Simulation summary

formula	case	theory	remark	dTS(Ru-C), breaking bond [Å]	net atomic Bader charges summed over the adsorbate in the transition state [e]	E_ZPE(TS) − E_ZPE(IS) [eV]
reaction Ru(dmbd)(CO)* → Ru(CO)* + dmbd* on Ru(10-15)	dmbd: 2,3-dimethylbutadiene	rev-vdW-DF2	the saddle has no imaginary mode on a rigid slab; the barrier may be too low, as DFT didn't follow the whole path	3.75	-0.65	-0.01